Simulation summary

Q: What does ωB97M-V//ωB97X-D3(BJ) give for gaseous SnO(OH)2 (name: dihydroxooxotin)?
A: The Sn 5s weight in the excess-electron MO of the relaxed anion is 33 %, the O 2p weight in the excess-electron MO of the relaxed anion is 30 %, the Sn 5p weight in the excess-electron MO of the relaxed anion is 28 %, the excess-electron orbital weight outside the occupied free-atom shells (relaxed anion) is 5 % and the root-mean-square radius of the excess electron's orbital at the optimized anion geometry is 1.9 Å.

Task: estimate the ωB97M-V//ωB97X-D3(BJ) result for gaseous SnF2(OH) (name: difluoro(hydroxo)tin).
Answer: Sn 5s weight in the excess-electron MO of the relaxed anion 39 %, Sn 5p weight in the excess-electron MO of the relaxed anion 25 %, F 2p weight in the excess-electron MO of the relaxed anion 17 %, O 2p weight in the excess-electron MO of the relaxed anion 13 % and root-mean-square radius of the excess electron's orbital at the optimized anion geometry 1.8 Å

Task: estimate the ωB97M-V//ωB97X-D3(BJ) result for gaseous SnCl(OH)2 (name: chlorodihydroxotin).
Answer: Sn 5s weight in the excess-electron MO of the relaxed anion 33 %, Sn 5p weight in the excess-electron MO of the relaxed anion 26 %, O 2p weight in the excess-electron MO of the relaxed anion 22 %, Cl 3p weight in the excess-electron MO of the relaxed anion 13 % and root-mean-square radius of the excess electron's orbital at the optimized anion geometry 2.0 Å